Simulation summary

| formula | method | remark | result |
|---|---|---|---|
| α-Al(111) deposited on rhombohedral MgTiO₃(011̄2), coincidence cell 3 | r2SCAN+rVV10 | this method failed a lab check: work of separation | ideal work of separation 1.25 J/m^2 |
| SiO₂(110) [I4̄2d] deposited on rhombohedral NaYS₂(101̄4) | r2SCAN+rVV10 | - | ideal work of separation 1.35 J/m^2; shortest interatomic distance across the interface 2.07 angstrom; interfacial dipole energy 3.89 eV |
| cubic La₂O₃(110) deposited on CsCl-type TlCl(110) | r2SCAN+rVV10 | - | ideal work of separation 0.772 J/m^2; shortest interatomic distance across the interface 2.38 angstrom; interfacial dipole energy -1.55 eV |
| cubic SrO(100) deposited on rhombohedral ZnTiO₃(101̄4), coincidence cell 2 | r2SCAN+rVV10 | - | ideal work of separation 0.792 J/m^2; shortest interatomic distance across the interface 1.83 angstrom; interfacial dipole energy -1.66 eV |
| cubic KBr(110) deposited on orthorhombic BiInO₃(100) | r2SCAN+rVV10 | - | ideal work of separation 0.466 J/m^2; shortest interatomic distance across the interface 2.60 angstrom; interfacial dipole energy -1.16 eV |
| trigonal CaMg₂Sb₂(101̄1) deposited on cubic Li₂Se(111) | r2SCAN+rVV10 | - | ideal work of separation 0.399 J/m^2; shortest interatomic distance across the interface 2.76 angstrom; interfacial dipole energy 0.720 eV |
| trigonal SnSe₂(0001) deposited on trigonal GaPO₄(0001) | r2SCAN+rVV10 | - | ideal work of separation 0.323 J/m^2; shortest interatomic distance across the interface 2.61 angstrom; interfacial dipole energy -1.19 eV |
| tetragonal Sr₂ZnN₂(001) deposited on hexagonal ZnO(112̄0) | r2SCAN+rVV10 | - | ideal work of separation 2.14 J/m^2; shortest interatomic distance across the interface 2.07 angstrom; interfacial dipole energy -4.04 eV |
| rock-salt TbN(100) deposited on cubic SrTiO₃(100) | r2SCAN+rVV10 | - | ideal work of separation 1.41 J/m^2; shortest interatomic distance across the interface 2.00 angstrom; interfacial dipole energy -1.37 eV |
| P-4m2 Ga2AsP(100) [zincblende (110)] on P4/nmm SrTiN2(001), fit 2 | r2SCAN+rVV10 | - | ideal work of separation 0.931 J/m^2; shortest interatomic distance across the interface 1.94 angstrom; interfacial dipole energy 2.60 eV |
| Pnma PdGe(011) on P-3m1 Sb2Te(0001) | r2SCAN+rVV10 | - | ideal work of separation 0.762 J/m^2; shortest interatomic distance across the interface 2.70 angstrom; work function of PdGe minus that of Sb₂Te 0.328 eV |
| tetragonal Ba₃In₂O₆(001) deposited on orthorhombic BaTiO₃(100) | r2SCAN+rVV10 | - | ideal work of separation 2.85 J/m^2; shortest interatomic distance across the interface 1.94 angstrom; interfacial dipole energy -2.27 eV |
| P-421m BaSe3(001) on Fm-3m LiCl(100) | r2SCAN+rVV10 | - | ideal work of separation 0.176 J/m^2; shortest interatomic distance across the interface 2.99 angstrom; interfacial dipole energy 0.0532 eV |
| hexagonal VB₂(101̄2) deposited on tetragonal BaS₃(001) | r2SCAN+rVV10 | this method failed a lab check: work of separation | ideal work of separation 3.24 J/m^2 |
| Pm-3m PbTiO3(100) on I-42m Cu2ZnSiTe4(001) | r2SCAN+rVV10 | - | ideal work of separation 0.604 J/m^2; shortest interatomic distance across the interface 1.96 angstrom; interfacial dipole energy -0.331 eV |
| InSe(0001) [P6̄m2] deposited on rhombohedral KNdTe₂(0001) | r2SCAN+rVV10 | - | ideal work of separation 0.202 J/m^2; shortest interatomic distance across the interface 3.21 angstrom; interfacial dipole energy 1.81 eV |
| D03 Fe₃Si(111) deposited on orthorhombic NiSi(001) | r2SCAN+rVV10 | - | ideal work of separation 4.46 J/m^2; shortest interatomic distance across the interface 2.28 angstrom; work function of Fe₃Si minus that of NiSi -0.762 eV |
| tetragonal BaMoO₄(001) deposited on hexagonal MoSe₂(0001) | r2SCAN+rVV10 | - | ideal work of separation 0.298 J/m^2; shortest interatomic distance across the interface 3.09 angstrom; interfacial dipole energy -0.0422 eV |
| tetragonal InGaP₂(100) [zincblende (110)] deposited on monoclinic Li₃TaO₄(001) | r2SCAN+rVV10 | - | ideal work of separation 0.598 J/m^2; shortest interatomic distance across the interface 2.21 angstrom; interfacial dipole energy 0.726 eV |
| tetragonal ZrAl₃(001) deposited on fcc Au(111), coincidence cell 3 | r2SCAN+rVV10 | - | ideal work of separation 2.96 J/m^2; shortest interatomic distance across the interface 2.49 angstrom; work function of ZrAl₃ minus that of Au -1.00 eV |
| monoclinic ZnAs₂(100) deposited on orthorhombic Sr₃P₄(010) | r2SCAN+rVV10 | - | ideal work of separation 0.741 J/m^2; shortest interatomic distance across the interface 2.32 angstrom; interfacial dipole energy 1.13 eV |
| cubic PbSe(110) deposited on orthorhombic FeP₂(010), coincidence cell 2 | r2SCAN+rVV10 | - | ideal work of separation 0.644 J/m^2; shortest interatomic distance across the interface 2.28 angstrom; interfacial dipole energy -1.04 eV |
| P4/nmm CuMnAs(100) on P21/c Ba2Bi2O5(100) | r2SCAN+rVV10 | this method failed a lab check: work of separation | ideal work of separation 1.07 J/m^2 |
| Cmcm Pd3Te2(110) on P63/mmc MoS2(0001) | r2SCAN+rVV10 | this method failed a lab check: work of separation | ideal work of separation 0.427 J/m^2 |